Calculated properties

1. Ru [P63/mmc, no. 194], cleavage fracture on a (0001) plane decorated with Al_Ru substitutional defects, Γ_Al = 5.26 nm⁻² (1 per 3 primitive 2D cells), cell charge q = 0, cleaved between atomic planes spaced by 2.13 Å: RPBE on rescaled r2SCAN geometries (remark: not checked against measurements) change in work of separation per Al solute atom vs. the undoped crystal, without surface relaxation -0.99 eV, rigid-block cohesive strength estimated at the separation of maximum traction in r2SCAN 31.0 GPa, relative change in peak traction compared with the pure crystal, estimated at the r2SCAN peak opening -11.3 %